According to r²SCAN, Rh5 V1 (010) (Cmmm) (16.9 Å thick) has a work function of 4.7 eV. At the r²SCAN level, C2 Ga1 Zn1 Zr4 (11-20) (P-6m2) (8.2 Å thick) shows a work function of 2.9 eV. According to HSE, the (010) surface of MnCu2Zn6 (C2/m) (3.8 Å film) (remark: not the ground state) has a work function of 4.0 eV. At the r2SCAN+rVV10 level, Al3 Cu1 Ga2 Y3 (10-10) (P-62m) (17.9 Å thick) shows a work function of 3.3 eV. At the r²SCAN level, Ga1 In3 Te4 (11-20) (R-3m) (6.4 Å thick) shows a work function of 4.3 eV. At the GGA-PBEsol level, Ca1 P1 Pt1 (110) (Pmc21) (11.5 Å thick) shows a work function of 3.6 eV. At the GGA-PBEsol level, a (001) film of ZnInGa (about 12 Å thick (on the ordered crystal's own axes), with Pb for the outermost Ga) shows a work function of 3.9 eV. At the r²SCAN level, Al2 La1 Sc2 (100) (P4/mbm) (12.8 Å thick) shows a work function of 4.0 eV. According to HSE, Bi2 Hg1 Sn2 (001) (P-1) (5.7 Å thick) has a work function of 4.3 eV. At the LDA level, the (001) surface of RuGa2 (Fddd) (10.8 Å film) shows a work function of 4.5 eV. According to r2SCAN+SOC, Ba1 La1 Pd2 Sb2 (11-20) (P-3m1) (4.6 Å thick) has a work function of 4.1 eV. At the MS-B86bl level, Ag1 K2 Rb3 Sb2 (10-10) (R-3m) (8.7 Å thick) shows a work function of 2.2 eV.